Relaxed structures from a DFT study of the aqueous cleavage of the Si-Si bond of SiH-Si at a corner of a ten-atom cage cut from silicon and capped with H, as on a (111) face (a cluster model of silicon) by NH2O⁻; 3 further explicit waters

They can include metastable forms and fragments. Learned potentials proposed many of the starting structures.

The products' complex (24 H, 1 N, 4 O and 10 Si atoms, charge -1, singlet), relaxed in B3LYP-D4 in a continuum of water:
39
pbc="F F F"
Si 3.071 -0.714 -0.948
Si 2.716 -0.028 1.265
Si 2.632 2.319 1.208
Si 1.001 3.149 -0.264
Si 1.206 2.184 -2.396
Si 1.22 -0.158 -2.273
Si -0.836 -0.947 -1.432
Si -0.621 -2.038 0.659
Si 0.811 -1.008 2.249
Si -1.121 2.766 0.65
O 0.78 -2.865 -0.203
N 1.411 -3.967 0.443
O -2.164 -1.276 1.26
O -4.34 -1.349 -0.272
O -4.665 1.199 -1.27
H 3.459 -2.145 -1.054
H 4.239 0.069 -1.462
H 3.936 -0.368 2.063
H 2.374 2.866 2.571
H 3.962 2.84 0.775
H 1.171 4.629 -0.386
H 0.083 2.67 -3.249
H 2.471 2.684 -3.01
H 1.449 -0.668 -3.66
H -1.364 -1.887 -2.469
H -1.782 0.209 -1.439
H -1.108 -3.405 1.079
H 0.151 0.015 3.113
H 1.372 -2.011 3.211
H -2.199 3.031 -0.341
H -1.337 3.663 1.819
H 0.661 -4.525 0.875
H 1.949 -3.593 1.234
H -1.242 1.365 1.113
H -2.421 -1.598 2.137
H -3.537 -1.342 0.327
H -5.077 -1.619 0.295
H -4.543 0.289 -0.905
H -3.768 1.563 -1.312

An intermediate (24 H, 1 N, 4 O and 10 Si atoms, charge -1, singlet), relaxed in B3LYP-D4 in a continuum of water:
39
pbc="F F F"
Si -0.348 -4.173 -0.708
Si -0.204 -2.989 -2.726
Si -2.3 -1.986 -3.019
Si -2.56 -0.368 -1.343
Si -2.537 -1.418 0.753
Si -0.541 -2.614 1.034
Si 1.35 -1.218 0.99
Si 1.224 0.469 -0.645
Si 1.385 -1.266 -2.484
Si -0.843 1.235 -1.48
O 1.209 1.89 0.581
N 2.429 2.161 1.264
O 2.271 4.624 2.439
O -0.681 1.811 2.49
O -0.314 4.399 3.481
H 0.878 -4.993 -0.485
H -1.507 -5.113 -0.701
H 0.042 -3.954 -3.844
H -3.411 -2.98 -2.955
H -2.388 -1.319 -4.351
H -3.873 0.324 -1.518
H -3.694 -2.354 0.861
H -2.697 -0.402 1.833
H -0.591 -3.335 2.343
H 1.555 -0.688 2.374
H 2.518 -2.111 0.726
H 2.544 0.965 -1.172
H 1.43 -0.63 -3.848
H 2.705 -1.988 -2.412
H -1.365 2.478 -0.836
H -0.675 1.566 -2.927
H 2.605 1.385 1.916
H 3.182 2.112 0.565
H 2.337 5.266 1.716
H 2.35 3.721 1.996
H -0.015 1.829 1.748
H -1.529 1.615 2.065
H -0.533 3.496 3.158
H 0.592 4.553 3.125

An intermediate (24 H, 1 N, 4 O and 10 Si atoms, charge -1, singlet), relaxed in B3LYP-D4 in a continuum of water:
39
pbc="F F F"
Si -0.515 -3.331 -2.175
Si -0.415 -1.161 -3.047
Si -2.524 -0.155 -2.814
Si -3.013 0.042 -0.532
Si -3.221 -2.155 0.253
Si -1.135 -3.219 0.081
Si 0.597 -2.202 1.306
Si 2.012 -0.788 0.087
Si 1.363 -0.006 -2.025
Si -0.993 0.796 0.409
O 2.424 0.482 1.145
N 3.352 1.405 0.529
O 1.447 4.103 2.9
O 1.056 1.427 3.291
O 1.352 3.763 0.152
H 0.809 -4.007 -2.311
H -1.505 -4.147 -2.935
H -0.083 -1.263 -4.503
H -3.513 -0.965 -3.588
H -2.483 1.187 -3.468
H -4.347 0.72 -0.392
H -4.223 -2.98 -0.487
H -3.642 -2.174 1.686
H -1.255 -4.616 0.602
H 0.072 -1.526 2.522
H 1.436 -3.335 1.824
H 3.318 -1.51 -0.109
H 1.117 1.46 -2.023
H 2.528 -0.201 -2.954
H -1.441 1.039 1.849
H -1.026 2.252 -0.053
H 2.815 2.277 0.432
H 4.057 1.573 1.253
H 1.275 3.151 3.118
H 0.695 4.587 3.275
H 1.567 1.061 2.527
H 0.129 1.263 3.043
H 1.346 3.95 1.121
H 0.569 3.202 0.012

A reactant or product on its own (19 H, 1 N, 1 O and 10 Si atoms, singlet), relaxed in B3LYP-D4 in a continuum of water:
31
pbc="F F F"
N -0.99 1.579 0.659
O -1.171 1.706 2.086
Si -0.461 0.42 2.918
Si -1.451 -1.636 2.351
Si -0.815 -2.405 0.23
Si -1.646 -1.008 -1.468
Si -0.043 0.362 -2.504
Si -1.132 2.273 -3.321
Si 1.801 1.062 -1.228
Si 2.469 -0.429 0.463
Si 1.867 0.359 2.587
Si 1.522 -2.544 0.106
H -0.541 2.457 0.382
H -1.939 1.622 0.278
H -0.77 0.766 4.332
H -2.935 -1.523 2.43
H -1.012 -2.625 3.377
H -1.391 -3.769 0.034
H -2.769 -0.179 -0.951
H -2.218 -1.875 -2.539
H 0.5 -0.406 -3.663
H -0.198 3.156 -4.07
H -2.263 1.916 -4.218
H -1.677 3.042 -2.17
H 1.543 2.411 -0.654
H 2.939 1.218 -2.179
H 3.957 -0.551 0.413
H 2.445 1.714 2.813
H 2.43 -0.557 3.62
H 2.029 -3.507 1.124
H 1.922 -3.05 -1.238
